crystal	symmetry	system	functional	result
rhombohedral MnAg₆F₁₂	R3̄	(0001)-oriented surface, terminated by 3 F, with 3 F and 3 Ag beneath	r2SCAN meta-GGA	site-projected magnetic moment of the outermost Mn atoms 2.46 μ_B
manganochromite (manganese chromite)	-	(100)-oriented surface, terminated by a half layer of Mn, with 2 O beneath	r2SCAN+U	site-projected magnetic moment of the outermost Mn atoms 4.15 μ_B; site-projected magnetic moment of the outermost Cr atoms 2.35 μ_B
monoclinic Mn₃As₂	C2/m	(010)-oriented surface, Mn₃As₂-terminated, with Mn₃As₂ beneath	r2SCAN meta-GGA	site-projected magnetic moment of the outermost Mn atoms 4.05 μ_B
cubic IrFe₃	Fm3̄m	(111)-oriented surface, terminated by a half layer of Fe, with Fe and Ir beneath	r2SCAN meta-GGA	site-projected magnetic moment of the outermost Fe atoms 3.06 μ_B; site-projected magnetic moment of the outermost Ir atoms 0.84 μ_B
triclinic InMnF₃	P1̄	(100)-oriented surface, In-terminated, with F beneath	r2SCAN+U+rVV10	site-projected magnetic moment of the outermost Mn atoms 4.11 μ_B
Fe3Co4Si	I4/mmm	(114) surface, ending in Fe3Co4Si over Fe3Co4Si	r2SCAN meta-GGA	site-projected magnetic moment of the outermost Co atoms 1.74 μ_B; site-projected magnetic moment of the outermost Fe atoms 3.15 μ_B
monoclinic Cr₉In₇S₂₄	Cm	(010)-oriented surface, In-terminated, with 2 S, InCr₂S₄, 2 S, Cr and CrS beneath	r2SCAN meta-GGA	site-projected magnetic moment of the outermost Cr atoms 2.58 μ_B
tetragonal Zn₃Pt₄Mn	I4/mmm	(114)-oriented surface, Zn3Pt4Mn-terminated, with Zn3Pt4Mn beneath	r2SCAN meta-GGA	site-projected magnetic moment of the outermost Mn atoms 4.22 μ_B
orthorhombic Ti₂AlO₅	Cmcm	(001)-oriented surface, Ti-terminated, with O beneath	r2SCAN meta-GGA	site-projected magnetic moment of the outermost Ti atoms 0.31 μ_B
LaMnTeO6	C2/c	(011) surface, ending in 2 O over 2 O and MnTe	r2SCAN+U	site-projected magnetic moment of the outermost Mn atoms 3.19 μ_B
monoclinic Nb₇Se₁₂	C2/m	(001)-oriented surface, terminated by 3 Se, with 3 Nb, 3 Se and Nb beneath	r2SCAN+rVV10	site-projected magnetic moment of the outermost Nb atoms 0.04 μ_B
SrCo2(PO4)2	P-1	(001) surface, ending in O over Co	r2SCAN+U	site-projected magnetic moment of the outermost Co atoms 2.45 μ_B
monoclinic Ni₇Co₃	C2/m	(510)-oriented surface, Ni7Co3-terminated, with Ni7Co3 beneath	r2SCAN meta-GGA	site-projected magnetic moment of the outermost Co atoms 2.06 μ_B; site-projected magnetic moment of the outermost Ni atoms 0.83 μ_B
tetragonal SCBO	I4/mcm	(101)-oriented surface, O-terminated, with Cu beneath	r2SCAN meta-GGA	site-projected magnetic moment of the outermost Cu atoms 0.56 μ_B
GdAlO3	Imma	(001) surface, ending in half a plane of O over O	r2SCAN meta-GGA	site-projected magnetic moment of the outermost Gd atoms 6.83 μ_B
CrBr3	R-3	(0001) surface, ending in 3 Br over 2 Cr	r2SCAN+U+rVV10	site-projected magnetic moment of the outermost Cr atoms 2.91 μ_B
tetragonal AuCoBa₂N	P4/mmm	(110)-oriented surface, terminated by a half layer of Ba, with CoAuN beneath	r2SCAN meta-GGA	site-projected magnetic moment of the outermost Co atoms 1.44 μ_B
monoclinic CuC₄N₂H₄Cl₂	C2/m	(001)-oriented surface, Cl-terminated, with 2 H beneath	r2SCAN+rVV10	site-projected magnetic moment of the outermost Cu atoms 0.59 μ_B
Co3Al2B2	Cmmm	(110) surface, ending in half a plane of Co over Co and B	r2SCAN meta-GGA	site-projected magnetic moment of the outermost Co atoms 1.60 μ_B
hexagonal AlPtU	P6̄2m	(101̄0)-oriented surface, U-terminated, with Pt beneath	r2SCAN meta-GGA	site-projected magnetic moment of the outermost U atoms 2.63 μ_B
K2Co(HPO3)2·2H2O	C2/m	(100) surface, ending in H over K	r2SCAN+U	site-projected magnetic moment of the outermost Co atoms 2.62 μ_B
rhombohedral Co₃Mn₄	R3̄	(101̄1)-oriented surface, terminated by a half layer of Mn, with Mn and Co beneath	r2SCAN meta-GGA	site-projected magnetic moment of the outermost Mn atoms 4.09 μ_B; site-projected magnetic moment of the outermost Co atoms 1.75 μ_B
cubic GaCoFeTa	F4̄3m	(110)-oriented surface, GaCoFeTa-terminated, with GaCoFeTa beneath	r2SCAN meta-GGA	site-projected magnetic moment of the outermost Co atoms 1.48 μ_B; site-projected magnetic moment of the outermost Fe atoms 2.39 μ_B
monoclinic V₂CrRbO₇	P2/c	(112̄)-oriented surface, terminated by a half layer of O, with a half layer of O and O beneath	r2SCAN+U	site-projected magnetic moment of the outermost Cr atoms 2.30 μ_B